Calculated properties

[TM] Ag3SeF2 in Immm, (0 1 0) slab, d_slab = 10.3 Å: calculated E_g = 0.0 eV
[HSE06] BaZrO3 in I4/mcm: bulk modulus K = 160 GPa
[HSEsol] SrRhZnIn in R3m: calculated E_g = 0.0 eV
[r²SCAN] NbMoS2Se2 in P-1, neutral vacant niobium site (VNb), supercell size: 24 atoms (remark: doubtful: the average over energy may be far from the value at the Fermi level itself, and can even change the other way): near-Fermi-level density of states (DOS, window half-width ≈ 0.4 eV) = 0.400 states/eV per atom
[GGA-PBEsol] Mn5Si3 in P63/mcm, substitutional antimony impurity at the silicon site (SbSi), with 16.7% antimony: near-Fermi-level density of states (DOS, window half-width ≈ 0.4 eV) = 0.887 states/eV per atom, spin polarization near E_F = 2.24 %, cell spin magnetic moment = 20.93 Bohr magnetons, largest on-site spin moment = 3.168 Bohr magnetons
[r²SCAN] Ca2PdAu in P21/m, (010) surface, 4.5 Å film: WF = 3.1 eV
[r²SCAN] CrAl, (110)-cut slab, t ≈ 11 Å, outermost Al atoms replaced with In (remark: doubtful): near-Fermi-level density of states (DOS, window half-width ≈ 0.2 eV) = 0.544 states/eV per atom, spin polarization near E_F = 8.44 %, largest on-site spin moment = 3.283 Bohr magnetons
[HISS] BaCu2Sb2Se6 in P-1, (010) surface, 20.4 Å film: calculated E_g = 1.6 eV
[OFR2] Nb6WIr in Amm2: near-Fermi-level density of states (DOS, window half-width ≈ 0.4 eV) = 0.725 states/eV per atom
[LDA] MnAg8Cu2 in C2/m: total magnetic moment per atom = 0.4 μ_B/atom
[HISS] Ba3NF3 in P21/m, (0 1 0) slab, d_slab = 10.0 Å: calculated smallest valence-to-conduction band gap at the same k-point = 1.855 eV
[r²SCAN] Cd4ZnHgTe6 in P1: direction-averaged hole mass m_h (harmonic mean) = 0.183 mₑ, alloy formation enthalpy from the Cc parent compounds Cd2HgTe3 and Cd2ZnTe3 = 2.275 meV per atom
[MS-B86bl] rhombohedral Sb in R-3m, Cu substituting for Sb, 1 in 32: near-Fermi-level density of states (DOS, window half-width ≈ 0.4 eV) = 0.376 states/eV per atom
[sX-LDA] In2PAs in Cc: calculated largest energy gap near the Fermi level = 0.438 eV, calculated gap between the highest occupied and lowest unoccupied levels = 0.438 eV
[r2SCAN+D3(BJ)-ATM] Sn2AgAu3In2Bi2 in P3m1 (remark: doubtful: the cell and its end members may not have kept one structure): alloy formation enthalpy from the P3m1 parent compounds SnAu2InBi and SnAg2InBi = 4.546 meV per atom
[HSE06] Al2PAs in I-42d: calculated E_g = 2.1 eV
[MACE-MPA-0 (machine-learned potential)] K4AuCuAs2 in C2/m: G_VRH = 11.04 GPa, modulus of elasticity (Hill average) = 28.40 GPa, Poisson's ratio (Voigt–Reuss–Hill average) = 0.286, longitudinal wave velocity of the polycrystalline aggregate = 3.025 km s⁻¹, isotropic aggregate V_S = 1.654 km s⁻¹, elastic Debye temperature θ_D = 178.4 K
[PBEsol+DMFT] Ba3Fe3Si2NbO14 in P321, Ge substituting for Si, 1 in 4 (remark: not the ground state): largest screened d-shell local moment in the paramagnetic phase = 4.679 Bohr magnetons, largest instantaneous d-shell magnetic moment = 4.709 Bohr magnetons
[PET-MAD-S 1.6 (machine-learned potential)] La2SeS in P4/mmm, substitutional tellurium impurity at the sulfur site (TeS), sublattice concentration 1/8: energy of substitution = 1.3 eV
[HSE06+D3(BJ)] vanadium(III) chloride in C2/m, two-dimensional structure, 2-layer (remark: doubtful): E_vac − E_CBM = 5.2 eV
[GGA-PBEsol] cubic perovskite potassium nickel trifluoride, substitutional aluminum impurity at the nickel site (AlNi), sublattice concentration 1/6: energy of substitution = -5.3 eV
[GGA-PBEsol] InGa2NAs2 in Imm2: bulk modulus K = 84 GPa
[r²SCAN] HfTiIr4Zn2 in P4/mmm, substitutional zirconium impurity at the titanium site (ZrTi), sublattice concentration 1/4: lattice parameter a = 4.384 Å, c-axis length = 6.213 Å, doped-site bond distance d_avg, averaged over the 8 nearest neighbours = 2.716 Å, atomic volume change ΔΩ/Ω_0 = 1.350 %
[LDA] CdHg4S5 in I-4 (remark: doubtful: it includes the strain energy of another functional's geometry): ΔH_f = -0.4 eV/atom